Computed values

CdPtNiPb [F-43m] by HSE06 (remark: without LO-TO splitting) → maximum zone-center phonon frequency (no LO-TO splitting) 134 cm⁻¹
AlB4N3P2 [Imm2] by PBEsol (remark: without LO-TO splitting) → maximum zone-center phonon frequency (no LO-TO splitting) 965 cm⁻¹
terbium ruthenium boride TbRu2B2 [I4/mmm], -1.5% uniaxial strain along [110] by PBEsol (remark: without LO-TO splitting) → maximum zone-center phonon frequency (no LO-TO splitting) 564 cm⁻¹
calcium aluminum tin hydride CaAlSnH [P3m1] by PET-OMat-S+D3(BJ) (machine-learned potential) (remark: without LO-TO splitting) → maximum zone-center phonon frequency (no LO-TO splitting) 1358 cm⁻¹
LaF2I [R-3m] by PBEsol+D3 (remark: without LO-TO splitting) → maximum zone-center phonon frequency (no LO-TO splitting) 366 cm⁻¹
CuNCO [Cmcm] by r2SCAN+D3(BJ) (remark: without LO-TO splitting) → maximum zone-center phonon frequency (no LO-TO splitting) 2158 cm⁻¹
LaAu2Zn2 intermetallic [I4/mmm], +0.5% uniaxial strain along [001] by r2SCAN (remark: without LO-TO splitting) → maximum zone-center phonon frequency (no LO-TO splitting) 161 cm⁻¹
indium gallium phosphide In5GaP6 [P31m] by r2SCAN (remark: without LO-TO splitting) → maximum zone-center phonon frequency (no LO-TO splitting) 350 cm⁻¹